DFT results

hexagonal La<sub>2</sub>O<sub>3</sub>, Zr-H pair (Zr<sub>La</sub>–H<sub>i</sub>), C1-symmetric defect with net charge +2
functional: HSE06 at r2SCAN's lattice
remark: the structure may be metastable in r2SCAN; further local modes may be missing
hydrogen–oxygen bond distance in the defect center: 0.984 angstrom
H...O separation between the hydrogen of the defect and the closest acceptor it points towards: 1.673 angstrom